First-principles data

At the PBEsol level, orthorhombic InB3P2As2 (space group Amm2) (remark: without LO-TO splitting) shows a top zone-centre optical mode of 691 cm-1.